DFT results

formula	case	functional	remark	result
SrMoO₃(001)/BaTiO₃(001)/SrRuO₃(001) stack, listed top to bottom, with both electrodes SrO-terminated and tetragonal P4mm BaTiO₃, short-circuited	17 cation planes thick, ending in TiO2, cubic perovskite SrRuO3 and cubic perovskite SrMoO3 strained to fit the film, abrupt single-domain model, polarized away from the top interface, planes counted from the interface that the polarization points away from	r2SCAN+rVV10	not checked against measurements	out-of-plane polar cation-anion offset in cation plane 7 0.13 Å; out-of-plane polar cation-anion offset in cation plane 8 0.11 Å; out-of-plane polar cation-anion offset in cation plane 9 0.13 Å; out-of-plane polar cation-anion offset in cation plane 10 0.11 Å; out-of-plane polar cation-anion offset in cation plane 11 0.13 Å; out-of-plane polar cation-anion offset in cation plane 12 0.11 Å
short-circuited Al(111)/wurtzite Al₀.₈₆B₀.₁₄N(0001)/Al(111) capacitor	thickness 8 cation layers, zigzag-chain ordering of the minority cation, fcc-Al strained to the film's in-plane lattice, single domain, abrupt interfaces, P pointing from the first layer to the last	r2SCAN+rVV10	not checked against measurements; the electrode is strained by up to 5.2%; an electrode reconstructed	out-of-plane polar cation-anion offset in cation plane 7 0.56 Å; out-of-plane polar cation-anion offset in cation plane 8 0.59 Å
a shorted capacitor of wurtzite Al0.67Sc0.33N (0001) on W(110) and under Al(111)	8 cation planes thick, ordered alloy with zigzag chains of the rarer cation, bcc W and fcc Al strained to fit the film, abrupt single-domain model, polarized toward the top interface, planes counted from the interface that the polarization points away from	r2SCAN+rVV10	not checked against measurements	out-of-plane polar cation-anion offset in cation plane 7 0.50 Å; out-of-plane polar cation-anion offset in cation plane 8 0.55 Å
short-circuited capacitor of tetragonal P4mm PbZr₀.₅Ti₀.₅O₃(001) with Co-terminated CoAl(001) electrodes	17 cation planes thick, ending in (Zr,Ti)O2, ordered alloy, CsCl-type CoAl strained to fit the film, abrupt single-domain model, planes counted from the interface that the polarization points away from	r2SCAN+rVV10	not checked against measurements	out-of-plane polar cation-anion offset in cation plane 7 0.32 Å; out-of-plane polar cation-anion offset in cation plane 8 0.42 Å; out-of-plane polar cation-anion offset in cation plane 9 0.32 Å; out-of-plane polar cation-anion offset in cation plane 10 0.42 Å; out-of-plane polar cation-anion offset in cation plane 11 0.32 Å; out-of-plane polar cation-anion offset in cation plane 12 0.42 Å
a shorted capacitor of polar (Pca21) ZrO2 (001) between Ti-ended TiN(111) electrodes	8 cation planes thick, rock-salt TiN strained to fit the film, abrupt single-domain model, polarization counted from cubic fluorite, with 1 O added for each outermost cation at its top interface, polarized away from the top interface, planes counted from the interface that the polarization points away from	r2SCAN+rVV10	not checked against measurements	out-of-plane polar cation-anion offset in cation plane 7 0.24 Å
short-circuited Ta(110)/wurtzite Zn₀.₆₇Mg₀.₃₃O(0001)/Ta(110) capacitor	8 cation planes thick, ordered alloy with zigzag chains of the rarer cation, bcc Ta strained to fit the film, single domain, planes counted from the interface that the polarization points away from	r2SCAN+rVV10	not checked against measurements; an interface reacted	out-of-plane polar cation-anion offset in cation plane 7 0.61 Å; out-of-plane polar cation-anion offset in cation plane 8 0.00 Å
MFM capacitor at 0 V (ferroelectric: tetragonal P4mm PbZr₀.₅Ti₀.₅O₃ (001), both electrodes: Cu (001))	16 cation planes thick, ending in (Zr,Ti)O2 below and PbO above, ordered alloy, fcc Cu strained to fit the film, single domain, polarized toward the top interface, planes counted from the interface that the polarization points away from	r2SCAN+rVV10	not checked against measurements	out-of-plane polar cation-anion offset in cation plane 7 0.35 Å; out-of-plane polar cation-anion offset in cation plane 8 0.47 Å; out-of-plane polar cation-anion offset in cation plane 9 0.35 Å; out-of-plane polar cation-anion offset in cation plane 10 0.47 Å; out-of-plane polar cation-anion offset in cation plane 11 0.35 Å; out-of-plane polar cation-anion offset in cation plane 12 0.46 Å
capacitor at V = 0 (film: wurtzite Ga₀.₆₇Sc₀.₃₃N (0001), both electrodes: CoSi₂ (111) with Si termination)	8 cation planes thick, ordered alloy with zigzag chains of the rarer cation, fluorite-type CoSi2 strained to fit the film, abrupt single-domain model, planes counted from the interface that the polarization points away from	r2SCAN+rVV10	not checked against measurements	out-of-plane polar cation-anion offset in cation plane 7 0.59 Å; out-of-plane polar cation-anion offset in cation plane 8 0.65 Å
a shorted capacitor of wurtzite Al0.67Sc0.33N (0001) between Ru(0001) electrodes	8 cation planes thick, ordered alloy with zigzag chains of the rarer cation, hcp Ru strained to fit the film, abrupt single-domain model, with 1 N added for each outermost cation at its top interface, polarized toward the top interface, planes counted from the interface that the polarization points away from	r2SCAN+rVV10	not checked against measurements	out-of-plane polar cation-anion offset in cation plane 7 0.51 Å; out-of-plane polar cation-anion offset in cation plane 8 0.52 Å